| crystal | case | theory | remark | ionization potential (IP) [eV] |
|---|---|---|---|---|
| Cd2 I1 P1 | free-standing 2D crystal, cell parameters taken from Cd2AsI | PBE+D3(BJ) | - | 4.51 |
| Hf2 S3 Se3 Sn1 | free-standing 2D crystal, isotropic in-plane strain of -1.5% | HSE06@PBE | - | 6.31 |
| stannous selenide | free-standing 2D crystal | GGA-PBEsol | doubtful: the k-points may have missed a band edge, or a crossing of bands | 4.21 |
| MgSnS2 | sheet, +2% uniaxial strain along a shortest lattice vector | DFT-LDA | doubtful | 6.16 |
| stannic selenide | free-standing 2D crystal, isotropic in-plane strain of +6% | optB88-vdW | - | 6.64 |
| magnesium diiodide | free-standing 2D crystal | HSE06@PBE | - | 7.04 |
| MgZnAsCl | sheet | HSE | doubtful | 5.12 |
| ordered InSe0.5S0.5 | free-standing 2D crystal, isotropic in-plane strain of +2.4% | MS2 | doubtful | 6.33 |
| Pb2Sn2I7Br | sheet, +2% biaxial strain in its plane | GGA-PBE | doubtful | 6.20 |
| ordered WSe1.5Te0.5 | free-standing 2D crystal, isotropic in-plane strain of +2% | LDA+SOC | doubtful | 5.29 |
| diantimony tritelluride | free-standing 2D crystal, isotropic in-plane strain of -1% | r²SCAN | - | 5.04 |
| ordered SnS0.75Se0.25 | free-standing 2D crystal | GGA-PBEsol | doubtful | 4.21 |
| Bi1 Sb1 Se3 | free-standing 2D crystal | r²SCAN | - | 5.81 |
| molybdenum(IV) selenide | free-standing 2D crystal, +1.2% in-plane uniaxial strain perpendicular to the shortest lattice vector | GGA-PBEsol | - | 5.39 |
| ordered W0.5Mo0.5S2 | free-standing 2D crystal | HSE | - | 6.21 |
| Hf1 S1 Se1 | free-standing 2D crystal, isotropic in-plane strain of +1.6% | DFT-LDA | - | 5.98 |